DFT results

| compound | space group | functional | mean atomic volume [Å³ per atom] |
|---|---|---|---|
| Sr3In | Immm | DFT (r2SCAN) | 43.6 |
| Sr$_{2}$CaInO | P4/mmm, tetragonal | r2SCAN+rVV10 | 26.1 |
| SrMnIrP$_{2}$ | I-4m2, tetragonal | DFT (r2SCAN) | 18.6 |
| TlGa5I6 | C2/m | r2SCAN+rVV10 | 35.6 |
| Ag3Bi2SnTe6 | C2/m | r2SCAN+rVV10 | 28.4 |
| CoV3Sb2(PO4)6 | P1 | r2SCAN+U | 13.0 |
| NH$_{4}$CuCl$_{3}$ | P-4m2, tetragonal | DFT (r2SCAN) | 12.5 |
| Y$_{3}$RuRh$_{2}$ | P4/mmm, tetragonal | DFT (r2SCAN) | 19.8 |
| ThPuBr6 | R-3 | r2SCAN+U | 37.5 |
| ScNi$_{2}$Al | P6$_{3}$/mmc, hexagonal | DFT (r2SCAN) | 14.2 |
| KAg$_{2}$OsCl$_{8}$ | P-1, triclinic | r2SCAN+rVV10 | 24.5 |
| Ta4W3Al | Pmmm | DFT (r2SCAN) | 16.8 |
| Mg$_{2}$ZrAg$_{3}$ | P4/mmm, tetragonal | DFT (r2SCAN) | 18.7 |
| barium hexagallate | P6$_{3}$mc, hexagonal | DFT (r2SCAN) | 10.5 |
| LiSrFeF6 | P21/c | r2SCAN+U | 13.1 |
| orthorhombic Rb2UBr5 | Pnma | r2SCAN+U | 35.3 |